Cu5AuAg2In6Sn2 [Fmm2] by DFT (r2SCAN) => maximum first-shell bond length around silver 3.071 Å
Ag<sub>2</sub>GeSTe<sub>2</sub> [Cmc2<sub>1</sub>], under uniaxial strain of +0.8% in the [100] direction by DFT (r2SCAN) => maximum first-shell bond length around silver 2.888 Å, mean transverse normal strain -0.299 %
Ag<sub>4</sub>TiMg [Cmmm] by DFT (r2SCAN) => maximum first-shell bond length around silver 2.983 Å
AuAgLa<sub>6</sub>O<sub>12</sub> [C2/m], biaxially strained by -4.5% in the (001) plane by hybrid DFT (HSE06) => maximum first-shell bond length around silver 1.964 Å, strain along the (001) plane normal 5.876 %
Au3Ag4 [Immm], +2.25% uniaxial strain along [100] by DFT (r2SCAN) => maximum first-shell bond length around silver 2.969 Å, mean transverse normal strain -0.845 %
SnAg<sub>2</sub>Se<sub>2</sub>Te [Cmc2<sub>1</sub>], under an applied pressure of 1 GPa by hybrid DFT (HSE06) => maximum first-shell bond length around silver 2.812 Å, ΔV/V<sub>0</sub> -2.262 %
Ag2ZnGa2S5 [Cm], -0.5% biaxial strain in the (001) plane by DFT (r2SCAN) => maximum first-shell bond length around silver 2.555 Å, strain along the (001) plane normal 0.586 %
Ru2CoAgAl6 [Amm2], at 5 GPa by DFT (r2SCAN) => maximum first-shell bond length around silver 3.080 Å, ΔV/V<sub>0</sub> -2.817 %
Ag<sub>3</sub>P<sub>11</sub> [Cm], under an applied pressure of 4.5 GPa by hybrid DFT (HSE06) => maximum first-shell bond length around silver 2.555 Å, ΔV/V<sub>0</sub> -6.674 %
Ni<sub>5</sub>AgCo<sub>2</sub> [P2], biaxially strained by +0.75% in the (001) plane by DFT (r2SCAN) => maximum first-shell bond length around silver 2.603 Å, strain along the (001) plane normal -0.464 %
Ag<sub>2</sub>O<sub>3</sub> [Fdd2], biaxially strained by -1% in the (100) plane by DFT (r2SCAN) => maximum first-shell bond length around silver 2.047 Å, strain along the (100) plane normal 0.767 %
Ag<sub>2</sub>Mn [C2/m], biaxially strained by +1.5% in the (010) plane by DFT-PBEsol => maximum first-shell bond length around silver 2.955 Å, strain along the (010) plane normal -2.337 %
AgCd2GaS4 [Pmn21], -2.4% uniaxial strain along [001] by DFT (r2SCAN) => maximum first-shell bond length around silver 2.568 Å, mean transverse normal strain 0.805 %
CsRbAg6Te4 [C2/m], +0.8% uniaxial strain along [001] by hybrid DFT (HSE06) => maximum first-shell bond length around silver 3.121 Å, mean transverse normal strain -0.309 %
Al<sub>5</sub>AgIrY [C2/m], under uniaxial strain of -2% in the [010] direction by DFT (r2SCAN) => maximum first-shell bond length around silver 2.754 Å, mean transverse normal strain 0.635 %
Ni4AgPdSn8 [C2/m], -1% biaxial strain in the (001) plane by DFT (r2SCAN) => maximum first-shell bond length around silver 2.875 Å, strain along the (001) plane normal 0.877 %
SnInAg [C2/m], under uniaxial strain of -2% in the [001] direction by DFT (r2SCAN) => maximum first-shell bond length around silver 2.912 Å
Ag<sub>3</sub>Pt<sub>5</sub> [Amm2] by DFT (r2SCAN) => maximum first-shell bond length around silver 2.942 Å